DFT results

Task: estimate the SevenNet-l3i5 (machine-learned potential) result for a neutral Ta-on-Si antisite in TaNb2SiC4 (space group P3m1) (32-atom cell, from the pure elements).
Answer: energy of formation -0.8 eV

Q: What does WC give for Lu-site Pd in lutetium orthovanadate (space group C2/c, no. 15) (1 in 4) (remark: doubtful: it includes the strain energy of another functional's geometry)?
A: The energy of substitution is 10.7 eV.

Task: estimate the PET-OMat-S (machine-learned potential) result for Mo-site Bi in Ti4MoC4N (space group R-3m, no. 166) (1 in 4).
Answer: energy of substitution 8.1 eV

Q: What does r²SCAN give for a neutral vacancy on the Ti sublattice (8-fold site) in Ti3Co5B2 (space group P4/mbm, no. 127) (40-atom cell)?
A: The mean outward displacement of first-shell atoms from the defect site is -0.041 Å and the maximum host-atom displacement is 0.100 Å.

Q: What does r²SCAN give for a Pt3Ni(100) slab (space group I4/mmm, no. 139) (3.8 Å film)?
A: The spin polarization near the Fermi level is -31.15 % and the maximum atom-resolved spin moment is 1.054 μ_B.

Task: estimate the r²SCAN result for Co-site Li in TiCo (space group Pm-3m, no. 221) (1 in 16) (remark: doubtful: it includes the strain energy of another functional's geometry).
Answer: energy of substitution 1.8 eV

Task: estimate the r²SCAN result for Zr-site Ca (8-fold site) in Zr3GeO8 (space group I-42m, no. 121) (1 in 6).
Answer: unit-cell parameter a 5.072 Å, unit-cell edge length c 10.62 Å, ⟨d⟩ from the doped site to its 8 NNs 2.377 Å and atomic volume change ΔΩ/Ω0 3.501 %

Q: What does HSE06 give for the (10-10) surface of YPt2Sn (space group P63/mmc) (11.7 Å film)?
A: The work function φ is 3.8 eV.